Nb(CH3)3Cl2* → Nb(CH2)(CH3)2Cl2* + H* step on Si-terminated NbSi2(10-12) at a CH3 precoverage of 6.5 nm⁻², supercell area of 1.53 nm² / rev-vdW-DF2 (remark: the barrier may be far too high, as the path may not begin at the reactant's lowest pose; the saddle has no imaginary mode on a rigid slab; the surface itself rearranges; the layer rearranges into a higher form than its reference, and a lower one may exist; may include a further rebuilding of the surface) / C–H distance in the transition state, breaking bond: 1.91 angstrom / net Bader charge on the adsorbate in the activated complex: -1.80 e / zero-point vibrational energy correction to the forward reaction barrier: -0.01 eV
H transfer from adsorbed CH3C(CH2)NH2 to the Ni/Si-terminated NiSi(010) surface (unit cell with b < a < c) to give CH2C(CH2)NH2* and H* / rev-vdW-DF2 (remark: a much lower path may exist) / C–H distance in the transition state, breaking bond: 1.41 angstrom / abs(ν_imag) at the TS, rigid slab: 825 cm⁻¹ / net Bader charge on the adsorbate in the activated complex: -0.56 e / zero-point vibrational energy correction to the forward reaction barrier: -0.17 eV
reaction Rh(EtCp)(cod)* + O* → Rh(cyclo[C(CHCH3)CHCHCHCH])(cod)* + OH* on Rh(100), cod: 1,5-cyclooctadiene / rev-vdW-DF2 / C–H distance in the transition state, breaking bond: 1.44 angstrom / length of the forming H-O bond in the transition state: 1.40 angstrom / abs(ν_imag) at the TS, rigid slab: 1417 cm⁻¹ / net Bader charge on the adsorbate in the activated complex: -0.53 e / zero-point vibrational energy correction to the forward reaction barrier: -0.11 eV
dissociation of adsorbed CH3OH into adsorbed CH2OH and H on Ru(0001) with 1.3 preadsorbed Cp ligands per nm², supercell area of 1.59 nm² / rev-vdW-DF2 / C–H distance in the transition state, breaking bond: 1.47 angstrom / abs(ν_imag) at the TS, rigid slab: 952 cm⁻¹ / net Bader charge on the adsorbate in the activated complex: -0.16 e / zero-point vibrational energy correction to the forward reaction barrier: -0.16 eV